Cl at the Σ9 (221)[1-10] symmetric tilt grain boundary in fcc Rh, substituting for Rh, 1.15 solute atoms per nm² by PBEsol + Landauer transport (remark: the same calculation in r2SCAN missed its lab check on pure metals' clean boundaries; may not be converged) -> specific resistance added to the clean boundary's 0.034 fΩ m², specific resistance 0.442 fΩ m², mean electron reflection probability 49.8 %, Landauer conductance per area 1.128 ×10¹⁵ S/m²
O solute at the fcc Cu Σ5 (001) twist boundary, interstitial, 1.56 solute atoms per nm² by LAK + Landauer transport (remark: the same calculation in r2SCAN missed its lab check on pure metals' clean boundaries; may not be converged) -> specific resistance added to the clean boundary's 0.136 fΩ m², specific resistance 0.292 fΩ m², mean electron reflection probability 24.4 %, Landauer conductance per area 0.8347 ×10¹⁵ S/m²
Cl solutes at the symmetric Σ7 (21-30)[0001] tilt boundary in hcp Ru, substituting for Ru, 1.64 solute atoms per nm² by LAK + Landauer transport (remark: the same calculation in r2SCAN missed its lab check on pure metals' clean boundaries; may not be converged) -> specific resistance added to the clean boundary's 0.183 fΩ m², specific resistance 0.763 fΩ m², mean electron reflection probability 52.9 %, Landauer conductance per area 0.6931 ×10¹⁵ S/m²
W substituting for Ni at the Σ3 (112)[1-10] symmetric tilt grain boundary in CsCl-type NiAl, 1.24 solute atoms per nm² by PBEsol + Landauer transport (remark: the same calculation in r2SCAN missed its lab check on pure metals' clean boundaries; may not be converged) -> specific resistance added to the clean boundary's 0.326 fΩ m², specific resistance 0.607 fΩ m², mean electron reflection probability 38.9 %, Landauer conductance per area 0.6414 ×10¹⁵ S/m²
H at the Σ11 (113)[1-10] symmetric tilt grain boundary in fcc Ir, interstitial, 1.17 solute atoms per nm² by LAK + Landauer transport (remark: the same calculation in r2SCAN missed its lab check on pure metals' clean boundaries; may not be converged) -> specific resistance added to the clean boundary's 0.003 fΩ m², specific resistance 0.301 fΩ m², mean electron reflection probability 37.6 %, Landauer conductance per area 1.250 ×10¹⁵ S/m²
asymmetric Σ75 boundary between bcc Mo grains with (3 -4 0) and (2 -11 10) boundary planes, misorientation 52.2°, with an interstitial O atom, site ranked 104 of 142 from the most stable by a learned potential, 0.67 solute atoms per nm² by LAK + Landauer transport (remark: the same calculation in r2SCAN missed its lab check on pure metals' clean boundaries) -> specific resistance added to the clean boundary's 0.057 fΩ m², specific resistance 1.06 fΩ m², mean electron reflection probability (incident from the (3 -4 0) grain) 54.9 %, mean electron reflection probability (incident from the (2 -11 10) grain) 54.2 %, Landauer conductance per area 0.5166 ×10¹⁵ S/m²
Al substituting for Sc at the asymmetric 35.4° grain boundary (1 -4 1)/(-11 -4 5) (Σ27) in L12 Al3Sc, lowest arrangement found, 1.88 antisite atoms per nm² by PBEsol + Landauer transport (remark: the same calculation in r2SCAN missed its lab check on pure metals' clean boundaries; includes any change in the boundary's own structure) -> specific resistance added to the clean boundary's -0.059 fΩ m²
CsCl-type RuAl Σ3 (112)[1-10] symmetric tilt boundary with Ag replacing Al, 2.29 solute atoms per nm² by LAK + Landauer transport (remark: the same calculation in r2SCAN missed its lab check on pure metals' clean boundaries; a lower, rearranged form isn't counted; may not be converged) -> specific resistance added to the clean boundary's 0.233 fΩ m², specific resistance 0.930 fΩ m², mean electron reflection probability 55.9 %, Landauer conductance per area 0.6017 ×10¹⁵ S/m²